crystal & symmetry & theory & result & measured \\
\hline
Pb2UO5 & P2_1/c & r2SCAN+rVV10 & mass per unit volume 9.22 g cm⁻³; E_hull (compound itself excluded from the hull) 15 meV per atom; crystal binding energy relative to isolated atoms 5.64 eV per atom & - \\
Cu2ZnSiTe4 & I-4 & DFT-r2SCAN & mass per unit volume 5.71 g cm⁻³; crystal binding energy relative to isolated atoms 3.11 eV per atom & Cu2ZnSiTe4 (stannite, I-42m): density 5.77 g/cm³ (300 K, X-ray) \\
Sc4Sb3Se & Cmmm & DFT-r2SCAN & mass per unit volume 5.35 g cm⁻³; E_hull (compound itself excluded from the hull) 15 meV per atom; crystal binding energy relative to isolated atoms 4.58 eV per atom; N(EF) 0.29 per eV per atom & - \\
Mg2CuZn & Cmcm & DFT-r2SCAN & mass per unit volume 4.46 g cm⁻³; E_hull (compound itself excluded from the hull) 23 meV per atom; crystal binding energy relative to isolated atoms 2.33 eV per atom; N(EF) 0.23 per eV per atom & - \\
TaW8 & I4/mmm & r2SCAN+rVV10 & mass per unit volume 19.05 g cm⁻³; E_hull (compound itself excluded from the hull) 0 meV per atom; crystal binding energy relative to isolated atoms 8.44 eV per atom; N(EF) 0.35 per eV per atom & - \\
ErBi2O4I & P4/mmm & DFT-r2SCAN & mass per unit volume 8.82 g cm⁻³; E_hull (compound itself excluded from the hull) -48 meV per atom & - \\
Th4Pd15Zn & P4/mmm & BEEF-vdW & mass per unit volume 11.63 g cm⁻³; E_hull (compound itself excluded from the hull) 0 meV per atom; N(EF) 0.16 per eV per atom & - \\
W15Ru48Al & Fmm2 & DFT-r2SCAN & mass per unit volume 14.11 g cm⁻³; E_hull (compound itself excluded from the hull) 21 meV per atom; crystal binding energy relative to isolated atoms 6.70 eV per atom; N(EF) 0.97 per eV per atom & - \\